Simulation summary

- Bi$_{2}$ScAlO$_{6}$ [R$\bar{3}$, No. 148]: r²SCAN (remark: doubtful) hole eff. mass (directional harmonic avg.) 1.579 m_0
- Cu5InSb [P4/mmm]: GGA-PBEsol electronic DOS in a window of about ±0.2 eV centered on the Fermi energy 0.326 states/eV per atom
- TaPd$_{2}$ [Immm, No. 71], -0.75% axial strain in the [001] direction: HISS (remark: doubtful: it relaxed to a cell whose proportions differ from the given one's by over 8%; without LO-TO splitting) highest-frequency Γ mode without LO–TO splitting 221 1/cm
- Hf$_{2}$AuB$_{2}$ [Cmmm, No. 65]: r²SCAN+SOC formation energy per atom -0.8 eV per atom